DFT results

Task: estimate the PET-MAD-S 1.6 (machine-learned potential) result for a P atom occupying a Se lattice site (PSe) (site 3 of 4) in PtSSe (space group #156) (1 in 12) (remark: doubtful: it includes the strain energy of another functional's geometry).
Answer: substitutional energy 0.56 eV

Task: estimate the PBEsol result for ordered Cd0.25Zn0.75O (11-20) (space group #156) (4.9 Å film).
Answer: surface energy γ 0.93 J/m2